formula; symmetry; theory; result
Cu₂O(PO₄); C2/c, #15; r2SCAN; "maximum spin polarization of the current over all directions 0.0 %; maximum altermagnetic spin splitting 0.00 eV; average AM spin splitting 0.000 eV; E(lowest non-altermagnetic order) − E(lowest altermagnetic order) -48.7 meV per magnetic atom"
Rb2TaBr6; Fm-3m; r²SCAN+rVV10; "maximum spin polarization of the current over all directions 0.0 %; maximum altermagnetic spin splitting 0.00 eV; average AM spin splitting 0.000 eV; E(lowest non-altermagnetic order) − E(lowest altermagnetic order) -9.4 meV per magnetic atom"
TlVBr₃; P6₃/mmc, #194; r²SCAN+U+rVV10; "maximum spin polarization of the current over all directions 0.0 %; maximum altermagnetic spin splitting 0.00 eV; average AM spin splitting 0.000 eV; E(lowest non-altermagnetic order) − E(lowest altermagnetic order) -1.1 meV per magnetic atom"
Fe2WTe4; I-42m; r2SCAN; "maximum spin polarization of the current over all directions 0.0 %; maximum altermagnetic spin splitting 0.00 eV; average AM spin splitting 0.000 eV; E(lowest non-altermagnetic order) − E(lowest altermagnetic order) -11.0 meV per magnetic atom"
Fe₂VS₄; Pc, #7; r²SCAN+rVV10; "maximum spin polarization of the current over all directions 0.0 %; maximum altermagnetic spin splitting 0.00 eV; average AM spin splitting 0.000 eV; E(lowest non-altermagnetic order) − E(lowest altermagnetic order) -21.6 meV per magnetic atom"
Cs₂MnSe₂; Ibam, #72; r²SCAN+rVV10; "maximum spin polarization of the current over all directions 0.0 %; maximum altermagnetic spin splitting 0.00 eV; average AM spin splitting 0.000 eV"
NaMoO₂; R3̄m, #166; r2SCAN; "maximum spin polarization of the current over all directions 0.0 %; maximum altermagnetic spin splitting 0.00 eV; average AM spin splitting 0.000 eV"
CsMnTcF₆; Imma, #74; r2SCAN; "maximum spin polarization of the current over all directions 0.0 %; maximum altermagnetic spin splitting 0.00 eV; average AM spin splitting 0.000 eV"
Co2GeO4; Fd-3m; r²SCAN+U; "maximum spin polarization of the current over all directions 0.0 %; maximum altermagnetic spin splitting 0.00 eV; average AM spin splitting 0.000 eV"
Rb₂Mn₃O₄; C2/c, #15; r2SCAN; "maximum spin polarization of the current over all directions 0.0 %; maximum altermagnetic spin splitting 0.00 eV; average AM spin splitting 0.000 eV; E(lowest non-altermagnetic order) − E(lowest altermagnetic order) -30.5 meV per magnetic atom"
ZnMnCl₄; I4̄, #82; r²SCAN+U+rVV10; "maximum spin polarization of the current over all directions 0.0 %; maximum altermagnetic spin splitting 0.00 eV; average AM spin splitting 0.000 eV"
Cs₂RhOCl₅; Cmcm, #63; r²SCAN+rVV10; "maximum spin polarization of the current over all directions 0.0 %; maximum altermagnetic spin splitting 0.00 eV; average AM spin splitting 0.000 eV"
Ba2PrMoO6; C2/m; r²SCAN+U; "maximum spin polarization of the current over all directions 0.0 %; maximum altermagnetic spin splitting 0.00 eV; average AM spin splitting 0.000 eV"
Li6VCl8; Fm-3m; r²SCAN+U; "maximum spin polarization of the current over all directions 0.0 %; maximum altermagnetic spin splitting 0.00 eV; average AM spin splitting 0.000 eV"
ZrVF₆; Fm3̄m, #225; r²SCAN+U; "maximum spin polarization of the current over all directions 0.0 %; maximum altermagnetic spin splitting 0.00 eV; average AM spin splitting 0.000 eV"
CuMnO(PO4); C2/c; r2SCAN; "maximum spin polarization of the current over all directions 0.0 %; maximum altermagnetic spin splitting 0.00 eV; average AM spin splitting 0.000 eV; E(lowest non-altermagnetic order) − E(lowest altermagnetic order) -10.9 meV per magnetic atom"